Simulation summary

Formula; Space group; System; Functional; Remark; Result
HgCd4TeSe4; I-4; -; r2SCAN+rVV10; -; "shear modulus 14 GPa; Young's modulus 38 GPa"
(210)-oriented Ti4Re2OsPd surface; P4/mmm; -; r2SCAN; -; surface energy 2.98 J/m²
BaSrSn2S4; Pc; -; r2SCANh; -; theoretical band gap 2.24 eV
Mg13Zn7Sb4O28F4; I-42m; -; r2SCAN; -; volume 11.2 Å³ per atom
Mn5Co2Rh2Au4Si; Cmmm; -; r2SCAN; -; "largest atomic moment 3.90 μB; magnetisation 0.00 T; size of the spin polarisation at Fermi level 0.00 %; lead of parallel spins over the best other order -10.1 meV per magnetic atom"
SrHg4TeS4; C2; -; r2SCAN+rVV10; -; "density 7.15 g/cm³; energy above competing phases 40 meV/atom; cohesive energy 2.61 eV/atom"
C54 TiGe2; -; compare: mixture; PBEsol against the same mixture relaxed again; -; energy in PBEsol above the mixture of its competing phases -60 meV per atom
Pt8Sn; I4/mmm; neutral Pt vacancy, Pt-rich; r2SCAN; -; formation energy 0.35 eV
PbCdTeO6; P321; -; r2SCAN; -; energy above competing phases -27 meV/atom
BaPd2Cd2; I4/mmm; -; r2SCAN; -; volume 24.0 Å³ per atom
ZnAl2SnP4; I-4; H_i defect; r2SCAN; may include the filling of a band; binding energy of one added H atom -1.66 eV
beta-HfNBr; -; Se_Br defect; the study of a defect (r2SCAN+rVV10, against HSE06's band edges, with one trapped carrier's self-interaction removed); -; defect's formation energy in mid-gap, under the growth that favours it 0.82 eV
Mg2InAlO5; Cmcm; -; r2SCAN; -; magnetic moment 0.00 μB per atom
(100)-oriented Cu2ZnSiSe2S2 surface; C2; slab: large; the study of adsorption in HSE06+D4 (starting from r2SCAN's structures); -; adsorption energy of CO by HSE06+D4 -0.69 eV
TlSi2O4; R-3m; -; r2SCAN; -; magnetic moment 0.00 μB per atom
Cs2ScZr5N8; P-3m1; -; r2SCAN+rVV10; -; "share of the equilibrium shape on its main form of face 70 %; flatness of the equilibrium shape 4.48; elongation of the equilibrium shape 1; sphericity of the equilibrium shape 0.64; formation energy of a 5 nm particle -1.534 eV per atom"